## Mg4Bi3 (I-43d), neutral Mg vacancy, supercell of 28 atoms, under bismuth-rich conditions
optB86b-vdW results
remark: doubtful: it includes the strain energy of another functional's geometry
E_f: 0.73 eV

## BaSc2Pt2 (I4/mmm), neutral Sc-on-Ba antisite, 25-atom cell, from the pure elements
DFT-r2SCAN results
E_f: 0.73 eV